Computed values

1. SrCu2GeSb2 [No. 164]: PET-MAD-S 1.6 (machine-learned potential) elastic constant C44 20.94 GPa, Poisson's ratio (Hill) 0.385, longitudinal sound velocity v_l (polycrystalline) 3.208 km s⁻¹, shear sound speed (polycrystalline) 1.388 km s⁻¹, θ_D from elastic constants 165.3 K
2. Rh2CuGe [No. 225]: vdW-DF3-opt2 elastic constant C44 86.66 GPa, Poisson's ratio (Hill) 0.351, longitudinal sound velocity v_l (polycrystalline) 5.386 km s⁻¹, shear sound speed (polycrystalline) 2.578 km s⁻¹, θ_D from elastic constants 365.7 K
3. Ni2SnSb [No. 187]: PET-OMat-S (machine-learned potential) elastic constant C44 69.09 GPa, Poisson's ratio (Hill) 0.323, longitudinal sound velocity v_l (polycrystalline) 4.507 km s⁻¹, shear sound speed (polycrystalline) 2.305 km s⁻¹, θ_D from elastic constants 296.9 K
4. FePtCu2 [No. 119]: MACE-MPA-0 (machine-learned potential) elastic constant C44 92.22 GPa, Poisson's ratio (Hill) 0.342, longitudinal sound velocity v_l (polycrystalline) 4.668 km s⁻¹, shear sound speed (polycrystalline) 2.286 km s⁻¹, θ_D from elastic constants 324.8 K
5. MgGeSe2 [No. 123]: PET-MAD-S 1.6 (machine-learned potential) elastic constant C44 31.51 GPa, Poisson's ratio (Hill) 0.237, longitudinal sound velocity v_l (polycrystalline) 4.847 km s⁻¹, shear sound speed (polycrystalline) 2.845 km s⁻¹, θ_D from elastic constants 337.0 K
6. Sc3Co4Cu [No. 166]: SevenNet-0 (machine-learned potential) elastic constant C44 40.76 GPa, Poisson's ratio (Hill) 0.383, longitudinal sound velocity v_l (polycrystalline) 5.972 km s⁻¹, shear sound speed (polycrystalline) 2.602 km s⁻¹, θ_D from elastic constants 361.6 K
7. CsZn4P2As [No. 123]: PBEsol elastic constant C44 21.72 GPa, Poisson's ratio (Hill) 0.242, longitudinal sound velocity v_l (polycrystalline) 3.825 km s⁻¹, shear sound speed (polycrystalline) 2.230 km s⁻¹, θ_D from elastic constants 265.2 K
8. BaYMn4P4 [No. 123]: LDA (remark: doubtful) elastic constant C44 75.28 GPa, MCA energy (positive for easy-axis anisotropy) -0.005 meV atom⁻¹, magnetocrystalline anisotropy energy density (positive for an easy axis) -0.047 MJ/m³, orbital magnetic moment μ_L of the most magnetic species 0.006 μ_B, Poisson's ratio (Hill) 0.266, longitudinal sound velocity v_l (polycrystalline) 5.867 km s⁻¹
9. NbIr2Al3 [No. 123], at the lattice parameters of NbNi2Al3: PET-OMat-S (machine-learned potential) elastic constant C44 162.9 GPa, Poisson's ratio (Hill) 0.290, longitudinal sound velocity v_l (polycrystalline) 6.294 km s⁻¹, shear sound speed (polycrystalline) 3.421 km s⁻¹, θ_D from elastic constants 476.2 K
10. KIBr2 [P63/mmc]: PBEsol elastic constant C44 -0.02 GPa
11. Ru5Ni2Sn4 [No. 156]: PET-OMat-S (machine-learned potential) elastic constant C44 31.88 GPa, Poisson's ratio (Hill) 0.387, longitudinal sound velocity v_l (polycrystalline) 4.734 km s⁻¹, shear sound speed (polycrystalline) 2.036 km s⁻¹, θ_D from elastic constants 269.4 K
12. BaNpO3 [No. 221]: PBEsol+U (remark: doubtful) elastic constant C44 39.40 GPa, Poisson's ratio (Hill) 0.334, longitudinal sound velocity v_l (polycrystalline) 4.647 km s⁻¹, shear sound speed (polycrystalline) 2.319 km s⁻¹, θ_D from elastic constants 300.4 K
13. TaTiSi [No. 189]: PET-OMat-S (machine-learned potential) elastic constant C44 111.5 GPa, Poisson's ratio (Hill) 0.267, longitudinal sound velocity v_l (polycrystalline) 5.771 km s⁻¹, shear sound speed (polycrystalline) 3.253 km s⁻¹, θ_D from elastic constants 429.2 K
14. RuRhCo [No. 156]: PET-OMat-S (machine-learned potential) elastic constant C44 103.0 GPa, Poisson's ratio (Hill) 0.248, longitudinal sound velocity v_l (polycrystalline) 5.763 km s⁻¹, shear sound speed (polycrystalline) 3.337 km s⁻¹, θ_D from elastic constants 468.2 K
15. CuFe4AlTe8 [No. 111]: PET-OMat-S (machine-learned potential) (remark: not the ground state) elastic constant C44 7.74 GPa, Poisson's ratio (Hill) 0.374, longitudinal sound velocity v_l (polycrystalline) 2.456 km s⁻¹, shear sound speed (polycrystalline) 1.103 km s⁻¹, θ_D from elastic constants 120.6 K
16. Pd3Al [Pm-3m]: r²SCAN elastic constant C44 90.20 GPa, Poisson's ratio (Hill) 0.359, longitudinal sound velocity v_l (polycrystalline) 5.131 km s⁻¹, shear sound speed (polycrystalline) 2.403 km s⁻¹, θ_D from elastic constants 330.0 K